crystal & symmetry & system & method & calculated band-gap energy [eV] \\
\hline
zinc silicon nitride (ZnSiN2) & P3m1 & +3.6% biaxial strain in the (0001) plane, other dimensions held & PBE+D3 & 0.32 \\
ordered Sn0.5Ge0.5O2 & - & nanosheet & HSE06 hybrid DFT & 4.68 \\